Compound  Symmetry  Case  Functional  Remark  Work function Φ [eV]
Ca4RhAg3  R-3m  (10-10) surface, 5.8 Å film  PBEsol  -  3.0
SrAuGa2Sn  Imm2  (100) surface, 8.7 Å film  LDA  -  4.0
Hf2NiGe2  C2/m  (010) surface, 5.9 Å film  LDA  -  4.3
rhombohedral YScN2 (10-10)  R-3m, no. 166  slab thickness = 6.7 Å  LDA  doubtful  3.5
Nb4SnC2P  P-6m2  (11-20) surface, 4.9 Å film  PBEsol  -  3.9
Mn6Co5Ni  Immm  (001) surface, 12.0 Å film  BEEF-vdW  -  4.7
RuNiCuAl2  I4mm  (100) surface, 8.9 Å film  MVS  -  4.0
SnAs  P63/mmc  (10-10) surface, 6.9 Å film  HSE06  -  4.8
tetragonal NiCu4 (110)  I4/m, no. 87  slab thickness = 4.0 Å  PBEsol  -  4.6
Ti2Ga5  P4/mbm  (100) surface, 18.1 Å film  r2SCAN  -  3.9
tetragonal BaAu3Si (100)  I4mm, no. 107  slab thickness = 4.7 Å  HSE06  -  3.3
tetragonal Pt2Ni3 (110)  I4/mmm, no. 139  slab thickness = 7.6 Å  PBEsol  -  5.4